DFT results

r2SCAN+rVV10 with HSE06 band edges gives PtSeS on PbI2 a conduction band lineup (top layer measured from the bottom layer) of -0.242 eV.
r2SCAN+rVV10 with HSE06 band edges predicts that a Bi2Te3/GeI2 van der Waals heterostructure has a conduction band lineup (top layer measured from the bottom layer) of -1.521 eV.
r2SCAN+rVV10 with HSE06 band edges gives a MoSe2/GeBi2Te4 van der Waals heterostructure a conduction band lineup (top layer measured from the bottom layer) of 0.965 eV.
r2SCAN+rVV10 with HSE06 band edges predicts that Bi2Te2S on SnS2 has a conduction band lineup (top layer measured from the bottom layer) of -0.170 eV.
r2SCAN+rVV10 with HSE06 band edges predicts that an antimonene/BiClTe van der Waals heterostructure has a conduction band lineup (top layer measured from the bottom layer) of 1.118 eV.
r2SCAN+rVV10 with HSE06 band edges gives a GeH/BiTeBr van der Waals heterostructure (remark: unreliable, as it has next to no gap) a conduction band lineup (top layer measured from the bottom layer) of 2.527 eV.
r2SCAN+rVV10 with HSE06 band edges gives a BiTeBr/PbI2 van der Waals heterostructure a conduction band lineup (top layer measured from the bottom layer) of -1.370 eV.
r2SCAN+rVV10 with HSE06 band edges gives a BiITe/MoSe2 van der Waals heterostructure a conduction band lineup (top layer measured from the bottom layer) of -0.926 eV.
r2SCAN+rVV10 with HSE06 band edges gives a MoSe2/BiTeCl van der Waals heterostructure (remark: unreliable, as it has next to no gap) a conduction band lineup (top layer measured from the bottom layer) of 1.974 eV.
r2SCAN+rVV10 with HSE06 band edges predicts that a Cu2WS4/Bi2Se3 van der Waals heterostructure has a conduction band lineup (top layer measured from the bottom layer) of 1.608 eV.
r2SCAN+rVV10 with HSE06 band edges predicts that a Bi2Te2Se/PtO2 van der Waals heterostructure has a conduction band lineup (top layer measured from the bottom layer) of -0.617 eV.
r2SCAN+rVV10 with HSE06 band edges predicts that a Bi2Te2Se/GaTe van der Waals heterostructure has a conduction band lineup (top layer measured from the bottom layer) of -1.516 eV.
r2SCAN+rVV10 with HSE06 band edges predicts that a PbBi2Te4/HfS3 van der Waals heterostructure has a conduction band lineup (top layer measured from the bottom layer) of -0.450 eV.
r2SCAN+rVV10 with HSE06 band edges predicts that a SnS/PbBi2Te4 van der Waals heterostructure (remark: unreliable, as it has next to no gap) has a conduction band lineup (top layer measured from the bottom layer) of 1.989 eV.
r2SCAN+rVV10 with HSE06 band edges predicts that a PbI2/Sb2Te2Se van der Waals heterostructure has a conduction band lineup (top layer measured from the bottom layer) of 0.103 eV.
r2SCAN+rVV10 with HSE06 band edges predicts that a WTe2/Mo0.75W0.25Te2 van der Waals heterostructure (remark: this method missed its lab check) has a conduction band lineup (top layer measured from the bottom layer) of 0.049 eV.